DFT results

When a free-standing 2D crystal of RhSbS<sub>3</sub> in #11 (3L) is calculated with rVV10, the energy of cleavage is 0.39 J/m^2. We ran HISS on VNbW<sub>2</sub>O<sub>10</sub> in #99 and found that its calculated E<sub>gap</sub> (HOMO-LUMO) is 1.492 eV and its maximum local spin moment is 0.781 μB.